At the PBEsol level, the Ba3Ga2Ge2(010) surface [Immm, No. 71] (thickness t = 12.4 Å) shows an electronic density of states near the Fermi level (within about 0.2 eV) of 0.636 states/eV per atom. At the HSE06 level, the RhZn2Ga(0001) surface [P6_3/mmc, No. 194] (thickness t = 4.0 Å) (remark: doubtful) shows an electronic density of states near the Fermi level (within about 0.2 eV) of 0.470 states/eV per atom.